With r2SCAN+rVV10, we obtain for a vacuum-separated ZrO2 (111) slab containing 6 cation planes and constructed from the non-centrosymmetric orthorhombic structure (space group Pca2_1) (polarization along c, 1 OH⁻ added on the face P points toward and 1 H⁺ on the face it points away from, 2 La replacing Zr with 1 O vacancy per 46 Å² cell, dopants in the first cation layer of the face P points toward) (remark: not checked against measurements) an average effective coordination number (ECN) of lanthanum atoms of 6.1, an average La bond length of 2.409 Å, a mean net atomic charge of La from Bader analysis of 2.15 e, a shortest La–La distance of 3.64 Å, a smallest separation between lanthanum and a vacant oxygen site of 1.58 Å and a mean per-bond change in bond vector at large distances from the dopants of 0.01 Å.